Simulation summary

Formula & Symmetry & Method & Remark & net spin moment [Bohr magnetons per atom] \\
\hline
Sc4Bi3Te & Cmmm & r2SCAN & - & 0.0 \\
Cu2ScTe3 & C2/m & r2SCAN+rVV10 & - & 0.0 \\
Cr2VTe4 & C2/m & r2SCAN & - & 1.3 \\
Mg2In2SeS4 & P-3m1 & HSE06+D3 & - & 0.0 \\
Hf2Ga3 & I4/mmm & r2SCAN & - & 0.0 \\
CaCo2Si3 & I4/mmm & r2SCAN & the magnetic order is undecided & 0.0 \\
BaAuSb & P63/mmc & r2SCAN & - & 0.0 \\
Nb4Ni3 & P6/mmm & r2SCAN & the magnetic order is undecided & 0.0 \\